VCoSb (#216); r2SCAN; crystal density: 7.84 g/cc; decomposition energy ΔEd (compound minus competing phases): 53 meV per atom; cohesive energy (E_coh): 4.16 eV atom⁻¹; DOS at the Fermi level: 0.96 per eV per atom
YGaTe (#129); r2SCAN+rVV10; crystal density: 6.16 g/cc; decomposition energy ΔEd (compound minus competing phases): 237 meV per atom; cohesive energy (E_coh): 4.26 eV atom⁻¹; DOS at the Fermi level: 0.36 per eV per atom
Y6RuTe2 (#189); r2SCAN+rVV10; crystal density: 6.16 g/cc; decomposition energy ΔEd (compound minus competing phases): 1 meV per atom; cohesive energy (E_coh): 5.03 eV atom⁻¹; DOS at the Fermi level: 0.80 per eV per atom
LiBa2HgPSF2 (P2221); r2SCAN; crystal density: 5.58 g/cc; decomposition energy ΔEd (compound minus competing phases): 90 meV per atom; cohesive energy (E_coh): 4.07 eV atom⁻¹
KAgHfTe2S (#62); r2SCAN; crystal density: 6.05 g/cc; decomposition energy ΔEd (compound minus competing phases): -7 meV per atom; cohesive energy (E_coh): 4.05 eV atom⁻¹
Ca12Be17O29 (#216); r2SCAN; crystal density: 2.57 g/cc; decomposition energy ΔEd (compound minus competing phases): 481 meV per atom; cohesive energy (E_coh): 5.55 eV atom⁻¹
Ca4Mg3Ag2Cd3As8 (#156); r2SCAN; crystal density: 4.93 g/cc; decomposition energy ΔEd (compound minus competing phases): 47 meV per atom; cohesive energy (E_coh): 3.06 eV atom⁻¹; DOS at the Fermi level: 0.30 per eV per atom
CaCdBe(SO4)F4 (#38); r2SCAN; crystal density: 3.82 g/cc; decomposition energy ΔEd (compound minus competing phases): 18 meV per atom; cohesive energy (E_coh): 4.74 eV atom⁻¹
NiSc5Nb6O24 (#13); r2SCAN; crystal density: 4.92 g/cc; decomposition energy ΔEd (compound minus competing phases): 28 meV per atom; cohesive energy (E_coh): 6.78 eV atom⁻¹
In3W4N6 (#187); r2SCAN+rVV10; crystal density: 11.70 g/cc; decomposition energy ΔEd (compound minus competing phases): 12 meV per atom; cohesive energy (E_coh): 5.87 eV atom⁻¹; DOS at the Fermi level: 0.24 per eV per atom
Ag2BeSiSe2S2 (Pc); r2SCAN+rVV10; crystal density: 4.80 g/cc; cohesive energy (E_coh): 3.88 eV atom⁻¹
RbCa2Th2Ti4VO16 (#2); r2SCAN; crystal density: 5.64 g/cc; decomposition energy ΔEd (compound minus competing phases): 42 meV per atom; cohesive energy (E_coh): 6.70 eV atom⁻¹
NaBiTi2O6 (#26); r2SCAN+U; crystal density: 6.07 g/cc; decomposition energy ΔEd (compound minus competing phases): -1 meV per atom [experimental value: Na0.5Bi0.5TiO3 (alloy, rhombohedral perovskite, R3c): density = 6.01 g/cm³ (ceramic, X-ray density, powder XRD Rietveld)]
BiCu2O3 (#11); r2SCAN+U+rVV10; crystal density: 7.69 g/cc; decomposition energy ΔEd (compound minus competing phases): 89 meV per atom
ScNi3 (#26); r2SCAN; crystal density: 7.18 g/cc; decomposition energy ΔEd (compound minus competing phases): 35 meV per atom; cohesive energy (E_coh): 4.86 eV atom⁻¹; DOS at the Fermi level: 0.85 per eV per atom
KNa(HNO3)4(NO3)2 (#1); r2SCAN+D3; crystal density: 2.07 g/cc; decomposition energy ΔEd (compound minus competing phases): 15 meV per atom
Ti2Au2BN (#164); r2SCAN; crystal density: 11.27 g/cc; decomposition energy ΔEd (compound minus competing phases): 44 meV per atom; cohesive energy (E_coh): 5.52 eV atom⁻¹; DOS at the Fermi level: 0.35 per eV per atom
HfTe5 (Cmcm); r2SCAN+rVV10; crystal density: 6.72 g/cc; decomposition energy ΔEd (compound minus competing phases): -13 meV per atom; cohesive energy (E_coh): 3.70 eV atom⁻¹; DOS at the Fermi level: 0.04 per eV per atom [experimental value: density = 6.858 g/cm³ (X-ray lattice constants)]
Ti2NF2 (P-3m1); r2SCAN; crystal density: 4.36 g/cc; decomposition energy ΔEd (compound minus competing phases): 54 meV per atom; cohesive energy (E_coh): 5.90 eV atom⁻¹; DOS at the Fermi level: 0.26 per eV per atom
Tl2WO4 (P-1); r2SCAN; crystal density: 8.53 g/cc; cohesive energy (E_coh): 5.11 eV atom⁻¹ [experimental value: Tl2WO4 (hexagonal): density = 7.854 g/cm³]
CrVO4-type VPO4; r2SCAN; crystal density: 3.77 g/cc; decomposition energy ΔEd (compound minus competing phases): -52 meV per atom; cohesive energy (E_coh): 5.79 eV atom⁻¹
Sr20Ag33 (Immm); r2SCAN+rVV10; crystal density: 6.07 g/cc; decomposition energy ΔEd (compound minus competing phases): 27 meV per atom; cohesive energy (E_coh): 2.94 eV atom⁻¹; DOS at the Fermi level: 0.38 per eV per atom
Be4TeS3 (Pmn21); r2SCAN; crystal density: 3.31 g/cc; decomposition energy ΔEd (compound minus competing phases): 69 meV per atom; cohesive energy (E_coh): 4.25 eV atom⁻¹
AgAlTe2 (P-4m2); r2SCAN+rVV10; crystal density: 5.36 g/cc; cohesive energy (E_coh): 3.35 eV atom⁻¹
Hf3Pb2C2 (#166); r2SCAN; crystal density: 12.15 g/cc; decomposition energy ΔEd (compound minus competing phases): 69 meV per atom; cohesive energy (E_coh): 6.39 eV atom⁻¹; DOS at the Fermi level: 0.65 per eV per atom
Rb7Hf32Cl39 (C2/m); r2SCAN+rVV10; crystal density: 6.66 g/cc; decomposition energy ΔEd (compound minus competing phases): 38 meV per atom; cohesive energy (E_coh): 5.10 eV atom⁻¹; DOS at the Fermi level: 0.15 per eV per atom
NaLiTlMgSbSe4 (#160); r2SCAN; crystal density: 5.05 g/cc; decomposition energy ΔEd (compound minus competing phases): 32 meV per atom; cohesive energy (E_coh): 3.07 eV atom⁻¹
TiTaC (#11); r2SCAN; crystal density: 9.89 g/cc; decomposition energy ΔEd (compound minus competing phases): 36 meV per atom; cohesive energy (E_coh): 7.45 eV atom⁻¹; DOS at the Fermi level: 0.72 per eV per atom
Cu3WO6 (Pa-3); r2SCAN; crystal density: 6.69 g/cc; decomposition energy ΔEd (compound minus competing phases): 32 meV per atom; cohesive energy (E_coh): 5.03 eV atom⁻¹ [experimental value: density = 6620 kg/m³]
cubic BaF2; r2SCAN; crystal density: 4.90 g/cc; decomposition energy ΔEd (compound minus competing phases): -848 meV per atom; cohesive energy (E_coh): 5.45 eV atom⁻¹ [experimental value: density = 4.89 g/cm³ (fluorite, single crystal), cohesive energy = 367.4 kcal/mol, or 5.311 eV per atom]
Ni3Co2O6 (#12); r2SCAN+U; crystal density: 6.33 g/cc; decomposition energy ΔEd (compound minus competing phases): 114 meV per atom
KTi4O3N2 (#187); r2SCAN+rVV10; crystal density: 4.83 g/cc; decomposition energy ΔEd (compound minus competing phases): 34 meV per atom; cohesive energy (E_coh): 6.32 eV atom⁻¹; DOS at the Fermi level: 0.33 per eV per atom